According to r2SCAN, a (001)-oriented MgNiIr4Zn2 surface (space group Pmm2) has a specific surface energy of 1.74 J/m^2.
At the r2SCAN level, a (111)-oriented Ba2AcAlO5 surface (space group I4/mcm) (remark: perhaps lowered by a distortion) shows a specific surface energy of 0.72 J/m^2.
According to r2SCAN, a (100)-oriented ZnBeSnGeN4 surface (space group Pc) has a specific surface energy of 1.84 J/m^2.
At the r2SCAN level, the (101) surface of MgGa2Te4 (space group I-4) (remark: may be polar) shows a specific surface energy of 0.38 J/m^2.
At the r2SCAN level, a (130)-oriented Th2Tc3CoSi4 surface (space group Ccce) (no spin) shows a specific surface energy of 1.79 J/m^2.
According to r2SCAN, the (10-13) surface of TbNiSiH2 (space group P63/mmc) (no spin) has a specific surface energy of 1.64 J/m^2.
At the r2SCAN level, a (100)-oriented Ba4Sb2Te surface (space group I-42d) shows a specific surface energy of 0.49 J/m^2.
At the r²SCAN+rVV10 level, the (101) surface of Na7BiS2 (space group I41md) shows a specific surface energy of 0.41 J/m^2.
At the r2SCAN level, the (10-12) surface of RhB (space group P63/mmc) shows a specific surface energy of 1.97 J/m^2.
According to r2SCAN, the (20-1) surface of Bi2O2(SO3) (space group P1) has a specific surface energy of 0.41 J/m^2.
According to r2SCAN, the (001) surface of Na2Ba2YB3N6 (space group Fmmm) (remark: may be polar) has a specific surface energy of 1.26 J/m^2.
According to r2SCAN, a (10-11)-oriented Na3Ge3TaSi2O14 surface (space group P321) has a specific surface energy of 1.05 J/m^2.
At the r2SCAN level, the (100) surface of BaCoGaGe2 (space group I4mm) shows a specific surface energy of 0.71 J/m^2.
At the r2SCAN level, the (100) surface of Al4SiC4 (space group Pnnm) shows a specific surface energy of 1.96 J/m^2.
At the r²SCAN+rVV10 level, the (11-20) surface of NaNbTe2 (space group R3m) shows a specific surface energy of 0.67 J/m^2.
At the r2SCAN level, a (10-11)-oriented TaWC2 surface (space group P63/mmc) shows a specific surface energy of 2.25 J/m^2.